Simulation summary

Q: What does PET-MAD-S 1.6 (machine-learned potential) give for CsKNO8I (space group I-4m2) (+2.4% uniaxial strain along [110], other dimensions held)?
A: The strain energy per atom is 0.924 meV atom⁻¹ and the uniaxial normal stress (compression negative) is 0.622 GPa.

Q: What does hybrid DFT (HSE06) give for orthorhombic aluminum thiophosphate (AlPS4) (space group I222, No. 23) (under biaxial strain of +1.6% in the (001) plane)?
A: The calculated band-gap energy is 3.49 eV.

Q: What does DFT-PBE give for trigonal ordered Sn0.25Si1.25Ge0.5C (space group P3m1, No. 156) (under biaxial strain of +3% in the (10-10) plane)?
A: The DOS within ~0.4 eV of E_F is 0.210 states/eV per atom and the mean in-plane normal stress in the tension-positive convention is 7.129 GPa.

Task: estimate the CHGNet 0.3.0 (machine-learned potential) result for tetragonal Li4WO4 (space group I4/m, No. 87).
Answer: elastic stiffness c44 11.14 GPa, Poisson's ratio (Voigt–Reuss–Hill average) 0.321, v_L (polycrystal) 3.817 km/s, transverse elastic wave velocity in the polycrystal 1.959 km/s and Debye temperature Θ_D from the average sound velocity 293.6 K